| compound | system | functional | remark | result |
|---|---|---|---|---|
| substitutional gallium (Ga_Hf) near the interface in an amorphous HfO2-on-In3GaZn2O8 stack, both layers amorphous | 5.8 Å from interface 1 in a-HfO2, coordinated by 6 O | HISS | one site in one model; involves a charge at which the stack's own anions bond to each other; the same calculation in HSE06 missed its lab check | transition level above valence band of amorphous In3GaZn2O8 (+1/-1) 1.36 eV |
| O interstitial near the amorphous Al2O3/amorphous In3GaZn2O8 interface | 2.7 Å into the amorphous In3GaZn2O8 from interface 1, bonded to 1 In + 1 O + 1 Zn at charge +1, bonded to 2 Ga + 1 In at charge -2 | HISS | one site in one model; a metastable level in HSE06; the glass itself may hold the carrier; the defect moves or rebonds away from this site; not converged with the cell's size; the same calculation in HSE06 missed its lab check | transition level above valence band of amorphous In3GaZn2O8 (0/-1) 3.07 eV |